First-principles data

[r2SCAN meta-GGA] orthorhombic YSc3BiTe3 (Amm2, no. 38): bulk modulus = 64 GPa
[DFT (PBEsol)] trigonal Ni2ZnAl2 (P-3m1, no. 164): bulk modulus = 140 GPa
[MACE-MPA-0 (machine-learned potential)] hexagonal Fe3In (P63/mmc, no. 194): bulk modulus = 108 GPa
[PET-OMAD-S (machine-learned potential)] orthorhombic W3NbMo2Pt2 (I212121, no. 24): bulk modulus = 263 GPa
[DFT (PBEsol)] tetragonal Nb2In5 (P4/mbm, no. 127): bulk modulus = 104 GPa
[DFT (PBEsol)] tetragonal VWGeSi3 (P4mm, no. 99): bulk modulus = 197 GPa
[MACE-MPA-0 (machine-learned potential)] orthorhombic Ru6Ta3Mo3Ni4 (Fmm2, no. 42): bulk modulus = 246 GPa
[PET-MAD-S 1.6 (machine-learned potential)] tetragonal SrPtZn (P4/nmm, no. 129): bulk modulus = 56 GPa
[SevenNet-l3i5 (machine-learned potential)] LaYO2Te (I4mm): bulk modulus = 64 GPa
[r2SCAN meta-GGA] orthorhombic La2NiN2 (Fmmm, no. 69): bulk modulus = 118 GPa
[EAM (force field)] hexagonal ZrPdAg (P63/mmc, no. 194): bulk modulus = 144 GPa
[BEEF-vdW] CaZrV2O8 (I-4m2): bulk modulus = 126 GPa
[PET-MAD-S 1.6 (machine-learned potential)] hexagonal Zr6RuSi2 (P-62m, no. 189): bulk modulus = 112 GPa
[PET-OMat-S (machine-learned potential)] hexagonal Ba2SrAg6 (P6/mmm, no. 191): bulk modulus = 33 GPa
[HSE06 hybrid DFT] BaSrZrTaO6 (F-43m): bulk modulus = 181 GPa
[DFT (PBEsol)] PdIn (Pm-3m): bulk modulus = 138 GPa
[rVV10] AlB2N2P (P3m1): bulk modulus = 88 GPa
[EAM (force field)] trigonal Co2PtNiCu4 (P3m1, no. 156): bulk modulus = 144 GPa
[MACE-MPA-0 (machine-learned potential)] tetragonal Mn8Co (I4/mmm, no. 139) (remark: not the ground state): bulk modulus = 127 GPa
[PET-OMAD-S (machine-learned potential)] orthorhombic LaAgZn2 (Pnma, no. 62): bulk modulus = 70 GPa
[DFT (PBEsol)] cubic ZrRuIrAl (F-43m, no. 216): bulk modulus = 224 GPa
[PET-OMAD-S (machine-learned potential)] rhombohedral Mg2Pb3S3Se2 (R3m, no. 160): bulk modulus = 57 GPa
[EAM (force field)] rhombohedral ZrTaCoNi3 (R3m, no. 160): bulk modulus = 162 GPa
[DFT (PBEsol)] PbSbO2I (Cmcm): bulk modulus = 48 GPa